DFT results

DD-PBE0 run on O-site vacancy in 5:1 In:Nb amorphous oxide (cation atomic ratio), 12 electron-trapping sites sampled, Fermi level at the CBM (remark: a learned potential made the glass; not checked against measurements; single trapped electrons weren't searched, and may be lower in hybrids) finished: share of sites most stable in charge state +2 = 50 %, share of sites most stable in charge state 0 = 50 %